Compound; Case; Method; Remark; Enthalpy minus the summed enthalpies of the isolated reactants, all at 298 K [kJ/mol]
initial complex formed between RhH(CO)3 and PH3 in the gas phase before the oxidative-addition step that yields RhH2(PH2)(CO)3; S = 0; r²SCAN-D4//ωB97X-D3(BJ); not checked against measurements; -89.2
complex between the products WOCl4 and HF of the gas-phase WOCl3F + HCl protolysis; S = 0; ωB97M-V//ωB97X-D3(BJ); not checked against measurements; -2.8
the reactant complex of the gas-phase ligand exchange SiH3Br + AlH3 → SiH4 + AlH2Br; singlet; PW6B95-D3(BJ)//ωB97X-D3(BJ); not checked against measurements; -36.6
reactant complex of the gas-phase protolysis Ni(Me-amd)2 + N2H4 → Ni(Me-amd)(NH2NH) + HMe-amd; "singlet; HMe-amd: N,N'-dimethylacetamidine, Me-amd: N,N'-dimethylacetamidinate"; ωB97M-V//ωB97X-D3(BJ); not checked against measurements; -37.7